formula, symmetry, functional, remark, calculated band gap [eV]
ZnRbSeH, "R-3m, no. 166", M06, -, 3.5
FeSbO4, I41md, HSE06, "doubtful: a missing or small moment may come from starting with too little spin, or none", 2.0